We ran PET-OMat-S (machine-learned potential) on IrCeAs (P63/mmc, no. 194) and found that its bulk modulus is 125 GPa.
When HfW4NbC6 (P3m1) is calculated with PET-MAD-S 1.6 (machine-learned potential), the bulk modulus is 289 GPa.
Measurements on WS2 (P63/mmc) find a bulk modulus of 61 GPa. We ran rev-vdW-DF2 on 2H-tungsten disulfide (P63/mmc, no. 194) and found that its bulk modulus is 60 GPa.
Experimentally, HfO2 (PbCl2 type, Pnma) has a bulk modulus of 340 GPa. We ran GGA-PBE on fluorite hafnium oxide and found that its bulk modulus is 255 GPa.
We ran SevenNet-l3i5 (machine-learned potential) on AlIn2ScN4 (Cm, no. 8) and found that its bulk modulus is 139 GPa.
As measured, CaTiO3 (perovskite, Pnma) has a bulk modulus of 177 GPa (adiabatic aggregate value). When cubic CaTiO3 (Pm-3m) is calculated with PET-MAD-S 1.6 (machine-learned potential), the bulk modulus is 189 GPa.
When CuW (Pm-3m, no. 221) is calculated with EAM (force field) (remark: doubtful: the cell is unstable against strain in DFT), the bulk modulus is 257 GPa.
Measurements on unstrained HfN (rock salt, Fm-3m) find a bulk modulus of 306 GPa. We ran GGA-PBEsol on hafnium nitride (Fm-3m, no. 225) (fixed InN cell) and found that its bulk modulus is 181 GPa.